r2SCAN+rVV10 gives LaY2As3 in Immm, no. 71 a mean net atomic charge of La from Bader analysis of 1.65 e, a mean net atomic charge of Y from Bader analysis of 1.83 e and a mean net atomic charge of As from Bader analysis of -1.77 e.